[r²SCAN] NaCu2SbS4 [I-42m]: formation energy per atom = -0.49 eV/atom
[r²SCAN+D4] (PH3S)(PH3Se) [R3m]: formation energy per atom = -0.10 eV/atom
[r²SCAN+rVV10] Cs4SnF6 [C2]: formation energy per atom = -2.74 eV/atom
[r²SCAN+U] Cs₂RbVCl₆ [P-1]: formation energy per atom = -2.00 eV/atom
[r²SCAN+U+rVV10] CaFe₃O₅ [Cmcm]: formation energy per atom = -2.05 eV/atom
[r²SCAN] LiMn₂FeO₄ [I-42m]: formation energy per atom = -1.93 eV/atom
[r²SCAN] KLaCrOsO₆ [F-43m]: formation energy per atom = -2.21 eV/atom
[r²SCAN+rVV10] ZrNbSe4 [P2/m]: formation energy per atom = -1.23 eV/atom